DFT results

According to optB86b-vdW, trigonal Mo3HfSe2Te6 [P3m1] has an electronic DOS in a window of about ±0.4 eV centered on the Fermi energy of 0.274 states/eV per atom. At the optB86b-vdW level, a cobalt-on-ruthenium substitution (Co_Ru) in tetragonal Al4Ni2RhRu [P4/mmm] (1 out of 4) shows an electronic DOS in a window of about ±0.4 eV centered on the Fermi energy of 0.481 states/eV per atom, a spin polarisation of the electronic states near the Fermi level of -0.10 % and a max. atomic spin moment ms of 0.554 Bohr magnetons. At the HSE06 hybrid DFT level, an oxygen-on-carbon substitution (O_C) in trigonal NbAlCN [P3m1] (1 out of 9) shows an electronic DOS in a window of about ±0.4 eV centered on the Fermi energy of 0.297 states/eV per atom. According to r²SCAN+D3(BJ)-ATM, rutile iridium oxide has an electronic DOS in a window of about ±0.4 eV centered on the Fermi energy of 0.462 states/eV per atom. At the HSE06 hybrid DFT level, Sn5Se7 [C2/m] (remark: doubtful) shows an electronic DOS in a window of about ±0.4 eV centered on the Fermi energy of 0.155 states/eV per atom. According to DFT-LDA, Sc2GeSe [R-3m] has an electronic DOS in a window of about ±0.4 eV centered on the Fermi energy of 0.276 states/eV per atom. According to DFT-LDA, tetragonal Pd9ZrCa2 [P4/mmm] has an electronic DOS in a window of about ±0.4 eV centered on the Fermi energy of 0.702 states/eV per atom. According to r2SCAN meta-GGA, a carbon-on-nitrogen substitution (C_N) in hexagonal hafnium nitride (HfN) [P6_3/mmc] (1 out of 16) has an electronic DOS in a window of about ±0.4 eV centered on the Fermi energy of 0.163 states/eV per atom.